diamond (C), O–O complex (OC–OC), charge -1, spin 1/2, about Cs symmetry, nucleus: C with 3 C at 1.48 to 1.49 Å, with the most spin by HSE → isotropic ¹³C hyperfine coupling a 188 MHz, axial ¹³C hyperfine coupling b (A∥ = a + 2b) 74.1 MHz, net spin on the atom (in its Voronoi cell) 0.631 electrons, net s spin on the atom (in its PAW sphere) 0.039 electrons, net p spin on the atom (in its PAW sphere) 0.406 electrons